| Crystal | Symmetry | System | Method | Result |
|---|---|---|---|---|
| LiAgIn2Se4 | R-3m, No. 166 | temperature: 300 | Boltzmann equation in PET-MAD, on a structure that the potential relaxed and DFT didn't | mean width of the phonons, as a share of their frequency, at 300 K by the Boltzmann equation in a learned potential 12.38 % |
| Bi4CuSnIr7Te3Se8 | R3, No. 146 | temperature: 300 | Boltzmann equation in PET-MAD, on a structure that the potential relaxed and DFT didn't | mean width of the phonons, as a share of their frequency, at 300 K by the Boltzmann equation in a learned potential 8.12 % |
| Mg6Ge2C3 | Immm, No. 71 | temperature: 300 | Boltzmann equation in PET-MAD, on a structure that the potential relaxed and DFT didn't | mean width of the phonons, as a share of their frequency, at 300 K by the Boltzmann equation in a learned potential 2.08 %; share of the lattice thermal conductivity that is tunnelling between modes at 300 K by the Boltzmann equation in a learned potential 14.90 %; share of the heat-carrying phonons' scattering that is by four-phonon collisions at 300 K by the Boltzmann equation in a learned potential 7.3 %; free path beyond which half of the heat is carried at 300 K by the Boltzmann equation in a learned potential 46.0 nm |
| Na4CaC3N6 | Im-3m, No. 229 | temperature: 300 | Boltzmann equation in PET-MAD, on a structure that the potential relaxed and DFT didn't | mean width of the phonons, as a share of their frequency, at 300 K by the Boltzmann equation in a learned potential 11.74 % |